Simulation summary

cinnabar-type HgSe (P3221), Ge on Se's site; r2SCAN+rVV10, against HSE06's band edges; donor ionization energy 0.84 eV; acceptor CTL w.r.t. VBM 0.77 eV; ionization energy of the deepest defect level, measured from the nearer band edge 0.65 eV